Computed values

With B3LYP, we obtain for triclinic Ca₇Zn₂₄GeO₃₂ in P1 (non-spin-polarized) a volume of 13.5 Å³ per atom.
Calculations on rhombohedral Ir₂Ge₃ in R3̄c with r2SCAN, harmonic yield a lowest optical phonon at Γ (negative if imaginary) by r2SCAN of 31 cm⁻¹, a highest phonon at Γ without the LO shift by r2SCAN of 280 cm⁻¹, a lowest phonon among the waves that double the cell (negative if imaginary) by r2SCAN of -82 cm⁻¹, a most imaginary phonon (negative, or 0 if there is none) by r2SCAN of -82 cm⁻¹ and a top of the phonon spectrum by r2SCAN of 280 cm⁻¹.
With r2SCAN meta-GGA, we obtain for triclinic La₃₆Mo₅SeO₇₂ in P1̄ a density of 6.13 g/cm³, an energy above competing phases of 16 meV/atom and a cohesive energy of 6.68 eV/atom.
With HSE06 hybrid DFT, we obtain for monoclinic Ag₄CdGe₂S₇ in Cc a calculated least direct gap of 1.92 eV, a calculated band gap with spin-orbit coupling of 1.86 eV, a density of 4.71 g/cm³ and an energy above competing phases of 3 meV/atom.